4H-silicon carbide in P6_3mc, O-S pair (O_C–S_C), global-minimum configuration found for each charge state by HSE06 (remark: not checked against measurements) -> formation enthalpy change ΔH_f of the defect (q = +2, E_F = E_VBM) at -1.5% hydrostatic volumetric strain 230 meV, formation enthalpy change ΔH_f of the defect (q = +2, E_F = E_VBM) at +1.5% hydrostatic volumetric strain -225 meV, strain-induced shift in formation energy under -2% in-plane biaxial strain on (001), q = +2, E_F = E_VBM 678 meV, strain-induced shift in formation energy under +2% in-plane biaxial strain on (001), q = +2, E_F = E_VBM -378 meV, change in defect formation energy at -1% strain under uniaxial stress along [100] for charge state +2, most favorable orientation, Fermi level at the VBM 150 meV, change in defect formation energy at +1% strain under uniaxial stress along [100] for charge state +2, most favorable orientation, Fermi level at the VBM -172 meV
monoclinic gallium oxide, Be-Mg pair (Be_Ga–Mg_Ga), global-minimum configuration found for each charge state by HSE06 (remark: the supercell may bias an open shell's anisotropy; not checked against measurements) -> formation enthalpy change ΔH_f of the defect (q = -1, E_F = E_VBM) at -1.5% hydrostatic volumetric strain -55 meV, formation enthalpy change ΔH_f of the defect (q = -1, E_F = E_VBM) at +1.5% hydrostatic volumetric strain 46 meV, strain-induced shift in formation energy under -2% in-plane biaxial strain on (001), q = -1, E_F = E_VBM -28 meV, strain-induced shift in formation energy under +2% in-plane biaxial strain on (001), q = -1, E_F = E_VBM -144 meV, strain-induced shift in formation energy for charge state q = -1 with E_F at the valence band maximum, uniaxial stress along [100], ε = -1% 26 meV, strain-induced shift in formation energy for charge state q = -1 with E_F at the valence band maximum, uniaxial stress along [100], ε = +1% -32 meV
cubic diamond (carbon), Al-Si pair (Al_C–Si_C), global-minimum configuration found for each charge state by HSE06 -> formation enthalpy change ΔH_f of the defect (q = +1, E_F = E_VBM) at -1.5% hydrostatic volumetric strain 669 meV, formation enthalpy change ΔH_f of the defect (q = +1, E_F = E_VBM) at +1.5% hydrostatic volumetric strain -658 meV, formation energy relative to the unstrained crystal at -2% biaxial strain in the (001) plane, most stable orientation, defect charge +1, Fermi energy at the valence band edge 1699 meV, formation energy relative to the unstrained crystal at +2% biaxial strain in the (001) plane, most stable orientation, defect charge +1, Fermi energy at the valence band edge -1311 meV, change in defect formation energy at -1% strain under uniaxial stress along [110] for charge state +1, most favorable orientation, Fermi level at the VBM 275 meV, change in defect formation energy at +1% strain under uniaxial stress along [110] for charge state +1, most favorable orientation, Fermi level at the VBM -473 meV
zinc telluride in F-43m, Ge-on-Zn substitution, global-minimum configuration found for each charge state by HSE06 (remark: not checked against measurements) -> formation energy relative to the unstrained crystal at -1.5% hydrostatic volume strain, defect charge 0 78 meV, formation energy relative to the unstrained crystal at +1.5% hydrostatic volume strain, defect charge 0 -76 meV, strain-induced shift in formation energy under -2% in-plane biaxial strain on (001), charge state q = 0 85 meV, strain-induced shift in formation energy under +2% in-plane biaxial strain on (001), charge state q = 0 -104 meV, formation energy relative to the unstrained crystal at -1% strain under [110] uniaxial stress, defect charge 0 19 meV, formation energy relative to the unstrained crystal at +1% strain under [110] uniaxial stress, defect charge 0 -28 meV
ordered Hf0.5Zr0.5O2 in Pc, La-W pair (La_Zr–W_Hf), ordered alloy, lowest-energy configuration for each charge state by HSE06 (remark: the supercell may bias an open shell's anisotropy; not checked against measurements) -> formation energy relative to the unstrained crystal at -1.5% hydrostatic volume strain, defect charge 0 189 meV, formation energy relative to the unstrained crystal at +1.5% hydrostatic volume strain, defect charge 0 -189 meV, strain-induced shift in formation energy under -2% in-plane biaxial strain on (001), charge state q = 0 324 meV, strain-induced shift in formation energy under +2% in-plane biaxial strain on (001), charge state q = 0 -350 meV, formation energy relative to the unstrained crystal at -1% strain under [100] uniaxial stress, defect charge 0 40 meV, formation energy relative to the unstrained crystal at +1% strain under [100] uniaxial stress, defect charge 0 -43 meV
β-silicon nitride, C-Ge pair (C_N–Ge_Si), global-minimum configuration found for each charge state by HSE06 (remark: not checked against measurements) -> formation enthalpy change ΔH_f of the defect (q = +1, E_F = E_VBM) at -1.5% hydrostatic volumetric strain 120 meV, formation enthalpy change ΔH_f of the defect (q = +1, E_F = E_VBM) at +1.5% hydrostatic volumetric strain -122 meV, strain-induced shift in formation energy under -2% in-plane biaxial strain on (001), q = +1, E_F = E_VBM 597 meV, strain-induced shift in formation energy under +2% in-plane biaxial strain on (001), q = +1, E_F = E_VBM -668 meV, change in defect formation energy at -1% strain under uniaxial stress along [100] for charge state +1, most favorable orientation, Fermi level at the VBM 80 meV, change in defect formation energy at +1% strain under uniaxial stress along [100] for charge state +1, most favorable orientation, Fermi level at the VBM -99 meV
Si2N2O in Cmc21, Al on Si's site next to N on O's site, in its lowest form at each charge by HSE06 (remark: the supercell may bias an open shell's anisotropy; not checked against measurements) -> formation energy relative to the unstrained crystal at -1.5% hydrostatic volume strain, defect charge 0 132 meV, formation energy relative to the unstrained crystal at +1.5% hydrostatic volume strain, defect charge 0 -144 meV, strain-induced shift in formation energy under -2% in-plane biaxial strain on (001), charge state q = 0 264 meV, strain-induced shift in formation energy under +2% in-plane biaxial strain on (001), charge state q = 0 -358 meV, formation energy relative to the unstrained crystal at -1% strain under [100] uniaxial stress, defect charge 0 45 meV, formation energy relative to the unstrained crystal at +1% strain under [100] uniaxial stress, defect charge 0 -52 meV
m-hafnium oxide, N-Sn pair (N_O–Sn_Hf), global-minimum configuration found for each charge state by HSE06 (remark: not checked against measurements) -> formation enthalpy change ΔH_f of the defect (q = -1, E_F = E_VBM) at -1.5% hydrostatic volumetric strain 80 meV, formation enthalpy change ΔH_f of the defect (q = -1, E_F = E_VBM) at +1.5% hydrostatic volumetric strain -59 meV, strain-induced shift in formation energy under -2% in-plane biaxial strain on (001), q = -1, E_F = E_VBM 80 meV, strain-induced shift in formation energy under +2% in-plane biaxial strain on (001), q = -1, E_F = E_VBM -56 meV, strain-induced shift in formation energy for charge state q = -1 with E_F at the valence band maximum, uniaxial stress along [100], ε = -1% 62 meV, strain-induced shift in formation energy for charge state q = -1 with E_F at the valence band maximum, uniaxial stress along [100], ε = +1% -58 meV
monoclinic zirconia, Si-Y pair (Si_Zr–Y_Zr), global-minimum configuration found for each charge state by HSE06 (remark: not checked against measurements) -> formation enthalpy change ΔH_f of the defect (q = -1, E_F = E_VBM) at -1.5% hydrostatic volumetric strain 193 meV, formation enthalpy change ΔH_f of the defect (q = -1, E_F = E_VBM) at +1.5% hydrostatic volumetric strain -172 meV, strain-induced shift in formation energy under -2% in-plane biaxial strain on (001), q = -1, E_F = E_VBM -56 meV, strain-induced shift in formation energy under +2% in-plane biaxial strain on (001), q = -1, E_F = E_VBM -106 meV, strain-induced shift in formation energy for charge state q = -1 with E_F at the valence band maximum, uniaxial stress along [100], ε = -1% 51 meV, strain-induced shift in formation energy for charge state q = -1 with E_F at the valence band maximum, uniaxial stress along [100], ε = +1% -49 meV
diamond cubic silicon in Fd-3m, Se-vacancy complex (Se_Si–V_Si), global-minimum configuration found for each charge state by HSE06 -> formation enthalpy change ΔH_f of the defect (q = +1, E_F = E_VBM) at -1.5% hydrostatic volumetric strain -118 meV, formation enthalpy change ΔH_f of the defect (q = +1, E_F = E_VBM) at +1.5% hydrostatic volumetric strain 92 meV, formation energy relative to the unstrained crystal at -2% biaxial strain in the (001) plane, most stable orientation, defect charge +1, Fermi energy at the valence band edge -386 meV, formation energy relative to the unstrained crystal at +2% biaxial strain in the (001) plane, most stable orientation, defect charge +1, Fermi energy at the valence band edge 175 meV, change in defect formation energy at -1% strain under uniaxial stress along [110] for charge state +1, most favorable orientation, Fermi level at the VBM -140 meV, change in defect formation energy at +1% strain under uniaxial stress along [110] for charge state +1, most favorable orientation, Fermi level at the VBM 11 meV
BN in F-43m, Be on B's site next to interstitial H, in its lowest form at each charge by HSE06 (remark: not checked against measurements) -> formation energy relative to the unstrained crystal at -1.5% hydrostatic volume strain, defect charge 0 191 meV, formation energy relative to the unstrained crystal at +1.5% hydrostatic volume strain, defect charge 0 -194 meV, E_f(ε) − E_f(0) for charge state q = 0, biaxial strain ε = -2% in the (001) plane, most favorable orientation 291 meV, E_f(ε) − E_f(0) for charge state q = 0, biaxial strain ε = +2% in the (001) plane, most favorable orientation -458 meV, ΔE_form (-1% strain, uniaxial stress ∥ [110], q = 0, most stable orientation) 55 meV, ΔE_form (+1% strain, uniaxial stress ∥ [110], q = 0, most stable orientation) -143 meV
rhombohedral LaAlO3 in R-3c, Ca on La's site next to Hf on Al's site, in its lowest form at each charge by HSE06 (remark: rough, as the host's stress is far from linear; the supercell may bias an open shell's anisotropy; not checked against measurements) -> formation enthalpy change ΔH_f of the defect (q = +1, E_F = E_VBM) at -1.5% hydrostatic volumetric strain 267 meV, formation enthalpy change ΔH_f of the defect (q = +1, E_F = E_VBM) at +1.5% hydrostatic volumetric strain -256 meV, strain-induced shift in formation energy under +2% in-plane biaxial strain on (001), q = +1, E_F = E_VBM -515 meV, change in defect formation energy at -1% strain under uniaxial stress along [100] for charge state +1, most favorable orientation, Fermi level at the VBM 133 meV, change in defect formation energy at +1% strain under uniaxial stress along [100] for charge state +1, most favorable orientation, Fermi level at the VBM -52 meV
rutile tin dioxide in P4_2/mnm, In-N pair (In_Sn–N_O), global-minimum configuration found for each charge state by HSE06 (remark: the pair may not be bound; the supercell may bias an open shell's anisotropy; not checked against measurements) -> formation enthalpy change ΔH_f of the defect (q = -1, E_F = E_VBM) at -1.5% hydrostatic volumetric strain 155 meV, formation enthalpy change ΔH_f of the defect (q = -1, E_F = E_VBM) at +1.5% hydrostatic volumetric strain -151 meV, strain-induced shift in formation energy under -2% in-plane biaxial strain on (001), q = -1, E_F = E_VBM 256 meV, strain-induced shift in formation energy under +2% in-plane biaxial strain on (001), q = -1, E_F = E_VBM -219 meV, change in defect formation energy at -1% strain under uniaxial stress along [100] for charge state -1, most favorable orientation, Fermi level at the VBM 26 meV, change in defect formation energy at +1% strain under uniaxial stress along [100] for charge state -1, most favorable orientation, Fermi level at the VBM -24 meV
wurtzite zinc oxide in P6_3mc, N-S pair (N_O–S_O), global-minimum configuration found for each charge state by HSE06 (remark: not checked against measurements) -> formation energy relative to the unstrained crystal at -1.5% hydrostatic volume strain, defect charge 0 179 meV, formation energy relative to the unstrained crystal at +1.5% hydrostatic volume strain, defect charge 0 -175 meV, strain-induced shift in formation energy under -2% in-plane biaxial strain on (001), charge state q = 0 296 meV, strain-induced shift in formation energy under +2% in-plane biaxial strain on (001), charge state q = 0 -303 meV, ΔE_form (-1% strain, uniaxial stress ∥ [100], q = 0, most stable orientation) 38 meV, ΔE_form (+1% strain, uniaxial stress ∥ [100], q = 0, most stable orientation) -50 meV
alpha-gallium nitride, Fe-Sn pair (Fe_Ga–Sn_Ga), global-minimum configuration found for each charge state by HSE06 (remark: not checked against measurements) -> formation enthalpy change ΔH_f of the defect (q = +1, E_F = E_VBM) at -1.5% hydrostatic volumetric strain 143 meV, formation enthalpy change ΔH_f of the defect (q = +1, E_F = E_VBM) at +1.5% hydrostatic volumetric strain -137 meV, strain-induced shift in formation energy under -2% in-plane biaxial strain on (001), q = +1, E_F = E_VBM 373 meV, strain-induced shift in formation energy under +2% in-plane biaxial strain on (001), q = +1, E_F = E_VBM -224 meV, change in defect formation energy at -1% strain under uniaxial stress along [100] for charge state +1, most favorable orientation, Fermi level at the VBM 98 meV, change in defect formation energy at +1% strain under uniaxial stress along [100] for charge state +1, most favorable orientation, Fermi level at the VBM -27 meV
cubic yttrium oxide, Ca-on-Y substitution, global-minimum configuration found for each charge state by HSE06 (remark: not checked against measurements) -> formation enthalpy change ΔH_f of the defect (q = -1, E_F = E_VBM) at -1.5% hydrostatic volumetric strain 44 meV, formation enthalpy change ΔH_f of the defect (q = -1, E_F = E_VBM) at +1.5% hydrostatic volumetric strain -46 meV, formation energy relative to the unstrained crystal at -2% biaxial strain in the (001) plane, most stable orientation, defect charge -1, Fermi energy at the valence band edge 18 meV, formation energy relative to the unstrained crystal at +2% biaxial strain in the (001) plane, most stable orientation, defect charge -1, Fermi energy at the valence band edge -128 meV, change in defect formation energy at -1% strain under uniaxial stress along [110] for charge state -1, most favorable orientation, Fermi level at the VBM 1 meV, change in defect formation energy at +1% strain under uniaxial stress along [110] for charge state -1, most favorable orientation, Fermi level at the VBM -26 meV
zircon-type hafnium silicate, Ti-vacancy pair (Ti_Hf–V_Hf), global-minimum configuration found for each charge state by HSE06 (remark: not checked against measurements) -> formation energy relative to the unstrained crystal at -1.5% hydrostatic volume strain, defect charge 0 -98 meV, formation energy relative to the unstrained crystal at +1.5% hydrostatic volume strain, defect charge 0 17 meV, strain-induced shift in formation energy under -2% in-plane biaxial strain on (001), charge state q = 0 -456 meV, strain-induced shift in formation energy under +2% in-plane biaxial strain on (001), charge state q = 0 -109 meV, ΔE_form (-1% strain, uniaxial stress ∥ [100], q = 0, most stable orientation) -76 meV, ΔE_form (+1% strain, uniaxial stress ∥ [100], q = 0, most stable orientation) 6 meV
alpha-quartz silica in P3_221, Al-F pair (Al_Si–F_i), global-minimum configuration found for each charge state by HSE06 (remark: the supercell may bias an open shell's anisotropy; not checked against measurements) -> formation enthalpy change ΔH_f of the defect (q = -1, E_F = E_VBM) at -1.5% hydrostatic volumetric strain 125 meV, formation enthalpy change ΔH_f of the defect (q = -1, E_F = E_VBM) at +1.5% hydrostatic volumetric strain -129 meV, strain-induced shift in formation energy under -2% in-plane biaxial strain on (001), q = -1, E_F = E_VBM 314 meV, strain-induced shift in formation energy under +2% in-plane biaxial strain on (001), q = -1, E_F = E_VBM -352 meV, change in defect formation energy at -1% strain under uniaxial stress along [100] for charge state -1, most favorable orientation, Fermi level at the VBM 79 meV, change in defect formation energy at +1% strain under uniaxial stress along [100] for charge state -1, most favorable orientation, Fermi level at the VBM -102 meV
zinc-blende indium phosphide, Nb-on-In substitution, global-minimum configuration found for each charge state by HSE06 -> formation enthalpy change ΔH_f of the defect (q = +2, E_F = E_VBM) at -1.5% hydrostatic volumetric strain 4 meV, formation enthalpy change ΔH_f of the defect (q = +2, E_F = E_VBM) at +1.5% hydrostatic volumetric strain -4 meV, formation energy relative to the unstrained crystal at -2% biaxial strain in the (001) plane, most stable orientation, defect charge +2, Fermi energy at the valence band edge 134 meV, formation energy relative to the unstrained crystal at +2% biaxial strain in the (001) plane, most stable orientation, defect charge +2, Fermi energy at the valence band edge 234 meV, change in defect formation energy at -1% strain under uniaxial stress along [110] for charge state +2, most favorable orientation, Fermi level at the VBM 101 meV, change in defect formation energy at +1% strain under uniaxial stress along [110] for charge state +2, most favorable orientation, Fermi level at the VBM 61 meV